Calculated properties

[DFT-r2SCAN] Zr2TiInN (zirconium titanium indium nitride) (P4/mmm): number of 4d electrons per zirconium atom in filled states = 3.0, EF-referenced center of mass of the occupied Zr 4d partial DOS = -2.39 eV, number of 3d electrons per titanium atom in filled states = 2.7, EF-referenced center of mass of the occupied Ti 3d partial DOS = -1.93 eV, number of 5s electrons per indium atom in filled states = 1.1, EF-referenced center of mass of the occupied In 5s partial DOS = -6.69 eV
[DFT-r2SCAN] RbTc2F11 (rubidium technetium fluoride) (Ibam): number of 4p electrons per rubidium atom in filled states = 6.0, centre of gravity of the occupied Rb 4p states with respect to the top of the valence band = -8.48 eV, number of 4d electrons per technetium atom in filled states = 4.2, centre of gravity of the occupied Tc 4d states with respect to the top of the valence band = -4.53 eV, number of 2p electrons per fluorine atom in filled states = 5.5, centre of gravity of the occupied F 2p states with respect to the top of the valence band = -4.03 eV
[DFT-r2SCAN] Ni3PdSi4 (nickel palladium silicide) (P2_1/m): worst-axis resistivity scaling figure of merit ρ0 × λ = 18.2 ×10⁻¹⁶ Ω m²
[DFT-r2SCAN] Mg2Rh3Sb2 (R3m): spectral width of the hyperbolic regime = 0.00 eV, mean imaginary part of the interband dielectric function from 800 to 2500 nm = 29